Simulation summary

Calculations on the (101) TiPd₃Zn₂ surface in P4/mmm, #123 (film 11.0 angstroms in thickness) with HSE03 (remark: doubtful: it includes the strain energy of another functional's geometry) yield a surface energy of 1.64 J/m2. With r²SCAN, we obtain for a neutral vacant Zr site (13-fold site) in Zr₆PdBi₂ in P31m, #157 (27-atom simulation cell) a mean outward shift of the defect site's first shell of neighbours of -0.019 Å and a largest shift of a host atom of 0.107 Å. With HSEsol, we obtain for Pd₃Al in P4/mbm, #127 a density of states within about 0.4 eV of the Fermi level of 0.327 states/eV per atom. Calculations on Cu incorporated on the Zn sublattice in AgZn₂Ga in P4/mmm, #123 (site fraction 1/16) with r²SCAN (remark: doubtful: the k-mesh, or the interpolation on it, may be too coarse) yield a density of states within about 0.4 eV of the Fermi level of 0.246 states/eV per atom. Calculations on Ta₂Nb₂Mn in I4/mmm, #139 with optB86b-vdW yield a density of states within about 0.4 eV of the Fermi level of 0.896 states/eV per atom. Calculations on Lu substituting for Y in MgY2Cu2 in P4/mbm (25% Lu) with r²SCAN yield a density of states within about 0.4 eV of the Fermi level of 0.807 states/eV per atom. Calculations on La4Zn3Si5 in P-6m2 with HISS yield a density of states within about 0.4 eV of the Fermi level of 0.363 states/eV per atom. With SOGGA, we obtain for the (110) Ti₂TaSb surface in P4/mmm, #123 (film 9.7 angstroms in thickness) (remark: doubtful: it includes the strain energy of another functional's geometry) a surface energy of 1.77 J/m2. With mBEEF, we obtain for the (001) surface of Ir2Ni in I4/mmm (10.8 Å film) (remark: doubtful: it includes the strain energy of another functional's geometry) a surface energy of 3.48 J/m2. Calculations on the (100) Mg₂ZnN₂ surface in C2/m, #12 (film 4.6 angstroms in thickness) with HISS yield an electron affinity of 3.75 eV. With PBEsol+D3(BJ), we obtain for Ga2Al2TeSe3 in P3m1 a theoretical widest gap near the Fermi level of 0.708 eV and a theoretical gap between filled and empty levels of 0.708 eV. Calculations on a neutral vacant Si site (site 3 of 7) in Sn₅Si₇ in Pmm2, #25 (24-atom simulation cell) with rev-vdW-DF2 yield a net spin moment of the cell of 0.002 μB and a largest spin moment on one atom of 0.000 μB. Calculations on a neutral Rb-on-La antisite in Rb2LaBiSe4 in P2/m (32-atom cell) with DD-r2SCANH (remark: doubtful) yield a net spin moment of the cell of 2 μB. With HSE06, we obtain for CaCuAsF in P4/nmm, #129 a volume of 16.6 Å³/atom. With r²SCAN, we obtain for Al substituting for Ni in NiWO4 in P2/c (1 in 4) (remark: not the ground state) a lattice constant a of 4.543 Å, a lattice constant b of 5.608 Å, a lattice constant c of 4.903 Å, a mean distance from the doped site to its 6 nearest neighbours of 1.931 Å and a change in volume per atom of -1.788 %. Calculations on Ru incorporated on the Fe sublattice in CaFe₆Ge₆ in P6/mmm, #191 (site fraction 1/18) with PBEsol (remark: doubtful) yield a lattice constant a of 5.015 Å, a lattice constant c of 8.013 Å, a mean distance from the doped site to its 10 nearest neighbours of 2.571 Å and a change in volume per atom of 1.157 %. With rev-vdW-DF2, we obtain for the (110) surface of MgGeN2 in I-42d (10.0 Å film) an electron affinity of 3.68 eV. Calculations on the (010) P₄N₆O surface in Pnnm, #58 (film 10.3 angstroms in thickness) with HISS yield an electron affinity of 3.59 eV. With PET-OMAD-S+D3(BJ) (machine-learned potential), we obtain for Al incorporated on the Mg sublattice (6-fold site) in Mg₃Nb₆O₁₁ in P-3m1, #164 (site fraction 1/6) a substitution energy of 0.15 eV. Calculations on the (100) Ni₈Cu₃ surface in C2/m, #12 (film 11.3 angstroms in thickness) with r²SCAN (remark: doubtful) yield a work function of 4.64 eV. With optB86b-vdW, we obtain for Ta₁₉VMo₁₂ in I4mm, #107 a density of states within about 0.4 eV of the Fermi level of 0.905 states/eV per atom. With r²SCAN, we obtain for CrMoB₂ in Amm2, #38 a density of states within about 0.4 eV of the Fermi level of 0.541 states/eV per atom and an energy of mixing from CrB and MoB in the Cmcm structure of 32.80 meV/atom. Calculations on MgAuSb in F-43m, #216 with PBEsol (remark: without LO-TO splitting) yield a top optical phonon of 197 cm-1. With r²SCAN, we obtain for Mn substituting for Fe in rhombohedral BiFeO3 in R3c (1 in 6) a net spin moment of the cell of 1 μB and a largest spin moment on one atom of 3.971 μB. Calculations on Sn₄HgSe₅ in C2/m, #12 with PBEsol yield a volume of 25.7 Å³/atom. With r²SCAN, we obtain for the (110) Cu₄Si surface in I4/m, #87 (film 11.9 angstroms in thickness) a surface energy of 1.73 J/m2. Calculations on the (111) WIr₃ surface in Pm-3m, #221 (film 8.9 angstroms in thickness) with HSEsol yield a work function of 5.59 eV. With PBEsol, we obtain for the (010) surface of Sc6GeS5 in C2/m (11.0 Å film) a surface energy of 1.17 J/m2. Calculations on Ca₂LaYGa₄Si₄ in C2/m, #12 with HSE06 yield an energy of formation of -0.58 eV/atom. Measurements on AlSb (F-43m) find a band gap of 1.6 eV (sphalerite, 298 K). Calculations on AlSb (aluminum antimonide) with HSE06 yield a theoretical widest gap near the Fermi level of 1.847 eV and a theoretical gap between filled and empty levels of 1.847 eV. With r2SCAN+D3(BJ), we obtain for a neutral vacant Nb site (site 4 of 4) in Nb₄VC₂N₃ in P3m1, #156 (40-atom supercell, referenced to the pure elements) a defect formation energy of 4.15 eV. Calculations on the (100) surface of W2Al5 in P4/mbm (18.2 Å film) with vdW-DF-cx yield a density of states within about 0.2 eV of the Fermi level of 0.490 states/eV per atom.